Q: What does r²SCAN give for tetragonal TiPd₅Sb in P4/mmm?
A: The interband ε2 (3 eV) is 20 and the interband ε2 (5 eV) is 5.9.

Q: What does r²SCAN give for tetragonal VNi₉In₂ in P4/mmm?
A: The interband ε2 (3 eV) is 12 and the interband ε2 (5 eV) is 6.3.

Task: estimate the r²SCAN result for CuAu-type NiPt.
Answer: interband ε2 (0.5 eV) 61, interband ε2 (0.75 eV) 51, interband ε2 (1 eV) 40, interband ε2 (1.25 eV) 32, interband ε2 (1.5 eV) 33 and interband ε2 (2 eV) 21

Task: estimate the r²SCAN result for tetragonal HfMoSn in I4mm.
Answer: interband ε2 (3 eV) 21 and interband ε2 (5 eV) 11

Task: estimate the r²SCAN result for monoclinic Rh₃PdB₂ in C2/m.
Answer: interband ε2 (3 eV) 11 and interband ε2 (5 eV) 8.5

Task: estimate the r²SCAN result for cubic MgAl₂ in Fd3̄m.
Answer: interband ε2 (0.5 eV) 126, interband ε2 (0.75 eV) 61, interband ε2 (1 eV) 68, interband ε2 (1.25 eV) 63, interband ε2 (1.5 eV) 47 and interband ε2 (2 eV) 28

Q: What does r²SCAN give for monoclinic BaPd₂Sn₂ in P2₁/m?
A: The interband ε2 (3 eV) is 5.6 and the interband ε2 (5 eV) is 6.5.

Task: estimate the r²SCAN result for orthorhombic MgAlGe in Pnma.
Answer: interband ε2 (0.5 eV) 64, interband ε2 (0.75 eV) 66, interband ε2 (1 eV) 50, interband ε2 (1.25 eV) 37, interband ε2 (1.5 eV) 30 and interband ε2 (2 eV) 23

Task: estimate the r²SCAN result for orthorhombic MgCoSi₂ in Cmcm.
Answer: interband ε2 (3 eV) 18 and interband ε2 (5 eV) 11

Task: estimate the r²SCAN result for orthorhombic Y₂AuGa₃ in Fmmm.
Answer: interband ε2 (0.5 eV) 67, interband ε2 (0.75 eV) 29, interband ε2 (1 eV) 16, interband ε2 (1.25 eV) 15, interband ε2 (1.5 eV) 22 and interband ε2 (2 eV) 16

Q: What does r²SCAN give for monoclinic HfZr₅N₅ in C2/m?
A: The interband ε2 (0.5 eV) is 62, the interband ε2 (0.75 eV) is 46, the interband ε2 (1 eV) is 34, the interband ε2 (1.25 eV) is 31, the interband ε2 (1.5 eV) is 30 and the interband ε2 (2 eV) is 18.

Task: estimate the r²SCAN result for tetragonal Ca₂Ir₄Ga₃Ge in P4̄m2.
Answer: interband ε2 (0.5 eV) 68, interband ε2 (0.75 eV) 37, interband ε2 (1 eV) 26, interband ε2 (1.25 eV) 25, interband ε2 (1.5 eV) 29 and interband ε2 (2 eV) 24

Task: estimate the r²SCAN result for Pd2PtGa in Fmmm.
Answer: interband ε2 (3 eV) 12 and interband ε2 (5 eV) 7.5

Q: What does r²SCAN give for tetragonal LaIr₂P₂ in P4/nmm?
A: The interband ε2 (0.5 eV) is 39, the interband ε2 (0.75 eV) is 28, the interband ε2 (1 eV) is 16, the interband ε2 (1.25 eV) is 18, the interband ε2 (1.5 eV) is 14 and the interband ε2 (2 eV) is 16.

Q: What does r²SCAN give for trigonal La₂Pd₄InGa in P3̄m1?
A: The interband ε2 (3 eV) is 9.8 and the interband ε2 (5 eV) is 7.3.

Q: What does r²SCAN give for TiReSi in P-62m?
A: The interband ε2 (0.5 eV) is 27, the interband ε2 (0.75 eV) is 11, the interband ε2 (1 eV) is 14, the interband ε2 (1.25 eV) is 18, the interband ε2 (1.5 eV) is 19 and the interband ε2 (2 eV) is 35.

Q: What does r²SCAN give for tetragonal Y₂Pd₄SnGe₃ in P4̄m2?
A: The interband ε2 (3 eV) is 8.9 and the interband ε2 (5 eV) is 7.3.

Q: What does r²SCAN give for tetragonal Sc₂IrPd₃Sn₄ in P4̄m2?
A: The interband ε2 (0.5 eV) is 41, the interband ε2 (0.75 eV) is 39, the interband ε2 (1 eV) is 35, the interband ε2 (1.25 eV) is 37, the interband ε2 (1.5 eV) is 28 and the interband ε2 (2 eV) is 19.

Q: What does r²SCAN give for rhombohedral ScMg₃Zn₈ in R3m?
A: The interband ε2 (3 eV) is 13 and the interband ε2 (5 eV) is 3.6.

Task: estimate the r²SCAN result for monoclinic Sr₃Cu₄Ga₂ in C2/m.
Answer: interband ε2 (0.5 eV) 64, interband ε2 (0.75 eV) 41, interband ε2 (1 eV) 35, interband ε2 (1.25 eV) 29, interband ε2 (1.5 eV) 19 and interband ε2 (2 eV) 13

Task: estimate the r²SCAN result for BaAg4F12 in Im-3m.
Answer: interband ε2 (3 eV) 0.55 and interband ε2 (5 eV) 0.14

Q: What does r²SCAN give for trigonal Ba₂IrSi in P3̄m1?
A: The interband ε2 (3 eV) is 10 and the interband ε2 (5 eV) is 6.5.

Task: estimate the r²SCAN result for orthorhombic LaPt₅Si₂ in Immm.
Answer: interband ε2 (0.5 eV) 50, interband ε2 (0.75 eV) 46, interband ε2 (1 eV) 38, interband ε2 (1.25 eV) 27, interband ε2 (1.5 eV) 25 and interband ε2 (2 eV) 20

Task: estimate the r²SCAN result for tetragonal YMg₁₂ in I4/mmm.
Answer: interband ε2 (0.5 eV) 110, interband ε2 (0.75 eV) 67, interband ε2 (1 eV) 56, interband ε2 (1.25 eV) 56, interband ε2 (1.5 eV) 45 and interband ε2 (2 eV) 20

Task: estimate the r²SCAN result for tetragonal CaZnGaAl₂ in I4mm.
Answer: interband ε2 (3 eV) 24 and interband ε2 (5 eV) 5.1

Q: What does r²SCAN give for orthorhombic CaPdZn₂Si in Imm2?
A: The interband ε2 (0.5 eV) is 49, the interband ε2 (0.75 eV) is 25, the interband ε2 (1 eV) is 25, the interband ε2 (1.25 eV) is 20, the interband ε2 (1.5 eV) is 19 and the interband ε2 (2 eV) is 12.

Q: What does r²SCAN give for orthorhombic YHfNi₂Al₄ in Amm2?
A: The interband ε2 (0.5 eV) is 20, the interband ε2 (0.75 eV) is 23, the interband ε2 (1 eV) is 30, the interband ε2 (1.25 eV) is 36, the interband ε2 (1.5 eV) is 31 and the interband ε2 (2 eV) is 22.

Q: What does r²SCAN+rVV10 give for monoclinic Ba₃Au₄Sb₂ in C2/m?
A: The interband ε2 (0.5 eV) is 14, the interband ε2 (0.75 eV) is 9.4, the interband ε2 (1 eV) is 8.4, the interband ε2 (1.25 eV) is 7.5, the interband ε2 (1.5 eV) is 10 and the interband ε2 (2 eV) is 14.

Task: estimate the r²SCAN result for orthorhombic La₂Ni₂Al in Cmmm.
Answer: interband ε2 (0.5 eV) 71, interband ε2 (0.75 eV) 40, interband ε2 (1 eV) 36, interband ε2 (1.25 eV) 32, interband ε2 (1.5 eV) 27 and interband ε2 (2 eV) 22

Task: estimate the r²SCAN result for tetragonal Co₄Ga in I4/m.
Answer: interband ε2 (0.5 eV) 51, interband ε2 (0.75 eV) 29, interband ε2 (1 eV) 29, interband ε2 (1.25 eV) 27, interband ε2 (1.5 eV) 22 and interband ε2 (2 eV) 17

Q: What does r²SCAN+rVV10 give for monoclinic Y₃Te₂S₂ in C2/m?
A: The interband ε2 (0.5 eV) is 9.4, the interband ε2 (0.75 eV) is 4.5, the interband ε2 (1 eV) is 2.5, the interband ε2 (1.25 eV) is 3.3, the interband ε2 (1.5 eV) is 2.3 and the interband ε2 (2 eV) is 1.0.

Task: estimate the r²SCAN result for Mg2ZrRh2 in Cmmm.
Answer: interband ε2 (0.5 eV) 66, interband ε2 (0.75 eV) 39, interband ε2 (1 eV) 35, interband ε2 (1.25 eV) 34, interband ε2 (1.5 eV) 25 and interband ε2 (2 eV) 14